Calculated properties

Within DD-RSH-CAM, 2H-tungsten ditelluride (under 4 GPa pressure) is found to have an onset of strong absorption (10 per μm) of 1.702 eV, a reflectance at 589 nm of 43.06 %, a refractive index at 589 nm of 4.502, an extinction coefficient at 589 nm of 1.165, a refractive index at 193 nm of 1.593 and an extinction coefficient at 193 nm of 2.558. AgAlO2 (Pna21) (+1% uniaxial strain along [010]) was studied in HSE06 hybrid DFT, where its onset of strong absorption (10 per μm) equals 4.990 eV, its reflectance at 589 nm equals 9.353 %, its refractive index at 589 nm equals 1.881, its extinction coefficient at 589 nm equals 0.000, its refractive index at 193 nm equals 2.103 and its extinction coefficient at 193 nm equals 0.490. arsenic trisulfide (As₂S₃) (No. 11) (lattice fixed to that of Sb₂S₃) was studied in r2SCAN+D4 (remark: doubtful), where its onset of strong absorption (10 per μm) equals 1.164 eV. Ag₂GaBiGeO₆ (No. 5) was studied in LAK, where its onset of strong absorption (10 per μm) equals 3.227 eV, its reflectance at 589 nm equals 15.14 %, its refractive index at 589 nm equals 2.274, its extinction coefficient at 589 nm equals 0.000, its refractive index at 193 nm equals 1.847 and its extinction coefficient at 193 nm equals 1.269. zinc metavanadate (ZnV₂O₆) (No. 5) was studied in DFT (PBEsol), where its onset of strong absorption (10 per μm) equals 2.961 eV, its reflectance at 589 nm equals 19.95 %, its refractive index at 589 nm equals 2.614, its extinction coefficient at 589 nm equals 0.000, its refractive index at 193 nm equals 1.565 and its extinction coefficient at 193 nm equals 1.628. Within GW (G₀W₀@HSE06), ScBiO₄ (No. 65) (biaxially strained by +1% in the (010) plane, cell otherwise fixed) is found to have an onset of strong absorption (10 per μm) of 3.438 eV, a reflectance at 589 nm of 14.76 %, a refractive index at 589 nm of 2.248, an extinction coefficient at 589 nm of 0.000, a refractive index at 193 nm of 2.158 and an extinction coefficient at 193 nm of 0.493. Within DFT (PBEsol), Mg3Zn3Se5Te (P3m1) (on the lattice of Cd3Zn3Se5Te) is found to have an onset of strong absorption (10 per μm) of 2.879 eV, a reflectance at 589 nm of 23.22 %, a refractive index at 589 nm of 2.838, an extinction coefficient at 589 nm of 0.233, a refractive index at 193 nm of 1.968 and an extinction coefficient at 193 nm of 2.087. Be₄CdTe₅ (No. 119) was studied in mBJ, where its onset of strong absorption (10 per μm) equals 3.278 eV, its reflectance at 589 nm equals 22.40 %, its refractive index at 589 nm equals 2.797, its extinction coefficient at 589 nm equals 0.000, its refractive index at 193 nm equals 1.725 and its extinction coefficient at 193 nm equals 2.867.